Simulation summary

* a free-standing (011) film of 8 cation layers cut from polar orthorhombic (Pca21) ZrO2, polar axis c, with 3 × (O replaced by NH) on each face per 38 Å² cell: r2SCAN on r2SCAN+rVV10 geometries (remark: not checked against measurements; includes the effect of the field from its faces' net charge; it may have no barrier to the lower form; only metastable) excess energy per surface area (mean of both faces, relative to the crystal and free NH3 and H2O at 0 K) 2.973 J/m², energy relative to the bulk monoclinic (P21/c) phase and free NH3 and H2O at 0 K 927.7 meV per cation
* substrate-free HfO2 film with a thickness of 8 cation layers, cut parallel to the (101) plane of the polar Pca21 crystal, c-axis polarization, substitution of 2 F for one O on both sides of the slab (2 per side, cell area 36 Å²): PBEsol on r2SCAN+rVV10 geometries (remark: not checked against measurements; includes the effect of the field from its faces' net charge; it may have no barrier to the lower form; only metastable) excess energy per surface area (mean of both faces, relative to the crystal and free HF and H2O at 0 K) -0.177 J/m², energy relative to the bulk monoclinic (P21/c) phase and free HF and H2O at 0 K 9.6 meV per cation, energy change from the bare film (per O replaced by 2 F, taking up HF and giving off H2O, negative if favorable) -2.439 eV